| Formula | Symmetry | System | Method | Remark | Result |
|---|---|---|---|---|---|
| trigonal Nb2Ta2CN3 | P3m1 | point defect Bi_Nb (next to 6 N), doped with 12.5% bismuth | vdW-DF | - | electronic density of states near the Fermi level (within about 0.4 eV) 0.381 states/eV per atom |
| B8 aluminum phosphide | - | point defect Te_P, -0.5% biaxial strain in the (0001) plane, 1/36 doping | GGA-PBEsol | doubtful | electronic density of states near the Fermi level (within about 0.4 eV) 0.153 states/eV per atom |
| cubic VCo2Sn intermetallic | Fm-3m | point defect Bi_Sn, substitution level 1/8 | GGA-PBEsol | - | electronic density of states near the Fermi level (within about 0.4 eV) 1.097 states/eV per atom; spin polarisation near the Fermi level 24.99 %; total spin moment m_s of the cell 24.52 Bohr magnetons; maximum local spin moment 1.048 Bohr magnetons |
| Au4Al7Ga | P-43m | - | GGA-PBE | - | electronic density of states near the Fermi level (within about 0.4 eV) 0.324 states/eV per atom; ΔE_mix vs. Fm-3m AuGa2 and Fm-3m AuAl2 3.733 meV per atom |
| hcp indium | - | - | GGA-PBEsol | - | electronic density of states near the Fermi level (within about 0.4 eV) 0.468 states/eV per atom |
| hexagonal niobium tungsten sulfide NbWS4 | P-6m2 | point defect Fe_Nb, substitution level 1/4 | GFN1-xTB (tight binding) | - | electronic density of states near the Fermi level (within about 0.4 eV) 0.299 states/eV per atom |
| trigonal CdSiCTe | P3m1 | point defect B_Si, substitution level 1/9 | PBE+D3(BJ) | - | electronic density of states near the Fermi level (within about 0.4 eV) 0.210 states/eV per atom |
| rhombohedral hafnium zirconium titanium nitride HfZr2TiN4 | R3m | - | GGA-PBEsol | - | electronic density of states near the Fermi level (within about 0.4 eV) 0.335 states/eV per atom |
| Nb2CN | Imma | - | r²SCAN | - | electronic density of states near the Fermi level (within about 0.4 eV) 0.347 states/eV per atom |
| orthorhombic cobalt arsenide | Pnma | - | GGA-PBE | - | electronic density of states near the Fermi level (within about 0.4 eV) 0.578 states/eV per atom; spin polarisation near the Fermi level 8.39 %; maximum local spin moment 0.262 Bohr magnetons |
| tetragonal NbSi2C3 | I-4m2 | - | GGA-PBE | doubtful | electronic density of states near the Fermi level (within about 0.4 eV) 0.392 states/eV per atom |
| hcp Ni | P63/mmc | Cu substituting for Ni, 6.25% Cu | r²SCAN | - | electronic density of states near the Fermi level (within about 0.4 eV) 1.364 states/eV per atom; spin polarisation near the Fermi level -78.00 %; total spin moment m_s of the cell 10.37 Bohr magnetons; maximum local spin moment 0.772 Bohr magnetons |
| cubic TiNbCo4 intermetallic | F-43m | - | GGA-PBE | - | electronic density of states near the Fermi level (within about 0.4 eV) 1.522 states/eV per atom; spin polarisation near the Fermi level -12.36 %; maximum local spin moment 0.467 Bohr magnetons |
| rhombohedral lithium silver germanide Li2AgGe | R-3m | - | r²SCAN | - | electronic density of states near the Fermi level (within about 0.4 eV) 0.161 states/eV per atom |
| NiAs-type PtSn | P63/mmc | Ag substituting for Pt, 12.5% Ag | r²SCAN | - | electronic density of states near the Fermi level (within about 0.4 eV) 0.373 states/eV per atom |
| orthorhombic tantalum titanium silicide Ta3TiSi8 | C222 | - | LAK | - | electronic density of states near the Fermi level (within about 0.4 eV) 0.274 states/eV per atom |
| cubic CrMo intermetallic | Pm-3m | - | GGA-PBE | doubtful | electronic density of states near the Fermi level (within about 0.4 eV) 0.710 states/eV per atom; Drude plasma energy ħω_p averaged over directions 5.767 eV; (ρλ)_avg over directions 7.853 10⁻¹⁶ Ω m²; alloy formation energy referenced to the Im-3m phases of chromium and molybdenum 53.84 meV per atom |
| hexagonal tungsten tin selenide WSnSe4 | P-6m2 | - | GGA-PBEsol | doubtful: the average over energy may be far from the value at the Fermi level itself, and can even change the other way | electronic density of states near the Fermi level (within about 0.4 eV) 0.296 states/eV per atom |
| HfZrTi2N4 | P-1 | V substituting for Ti, 1 in 8 | GGA-PBEsol | - | electronic density of states near the Fermi level (within about 0.4 eV) 0.403 states/eV per atom |
| SnSi3Ge4 | R3m | - | LDA | - | electronic density of states near the Fermi level (within about 0.4 eV) 0.074 states/eV per atom |
| β-TiCl3 | P63/mcm | Zr substituting for Ti, 16.7% Zr | LDA | doubtful | electronic density of states near the Fermi level (within about 0.4 eV) 0.464 states/eV per atom |
| Ga4Al3BN4As4 | P3m1 | - | LDA | - | electronic density of states near the Fermi level (within about 0.4 eV) 0.115 states/eV per atom |
| KBi2 | I41/amd | Sr substituting for K, under +3.6% of biaxial strain in the (001) plane, 1 in 8 | GGA-PBEsol | doubtful | electronic density of states near the Fermi level (within about 0.4 eV) 0.471 states/eV per atom |
| cubic molybdenum cobalt silicide MoCoSi | F-43m | point defect Al_Si, doped with 12.5% aluminum | GGA-PBE | doubtful: the average over energy may be far from the value at the Fermi level itself, and can even change the other way | electronic density of states near the Fermi level (within about 0.4 eV) 0.978 states/eV per atom; spin polarisation near the Fermi level 29.38 % |